Computed values

AuPd$_{4}$Rh (#12) by DFT (r2SCAN) → resistivity times mean free path along worst axis 12.2 ×10⁻¹⁶ Ω m², spin polarisation of current 25 %
C$_{2}$HfTa$_{3}$ (#164) by DFT (r2SCAN) → permittivity at 633 nm (ε1) 5.6, permittivity at 633 nm (ε2) 19
Fe$_{13}$Ir$_{3}$ (#123) by DFT (r2SCAN) → energy of formation -0.13 eV per atom
TiTa3Ga2C2 (P3m1) by DFT (r2SCAN) → bulk modulus 196 GPa
Sc4SeS3 (Pm-3m) by DFT (r2SCAN) → interband ε2 (3 eV) 0.52, interband ε2 (5 eV) 5.1
Y$_{5}$Zn$_{4}$Zr (#123) by DFT (r2SCAN) → states at the Fermi level per eV per atom of its element (Y 4d) 1.20, states at the Fermi level per eV per atom of its element (Zr 4d) 0.78, states at the Fermi level per eV per atom of its element (Zn 3d) 0.022
CuMnSnSe4 (Imma) by DFT (r2SCAN) → plasma frequency 1.88 eV, rms Fermi velocity 3.26 ×10⁵ m/s, resistivity times mean free path 47.7 ×10⁻¹⁶ Ω m², lowest plasma frequency 1.73 eV, highest plasma frequency 2.08 eV, resistivity times mean free path along best axis 38.3 ×10⁻¹⁶ Ω m²
O$_{6}$RuSr$_{2}$Tl (#12) by DFT (r2SCAN) → energy above hull 16 meV/atom, cohesive energy 4.82 eV/atom, density 7.02 g/cm³, formation energy with spin-orbit coupling -1.910 eV/atom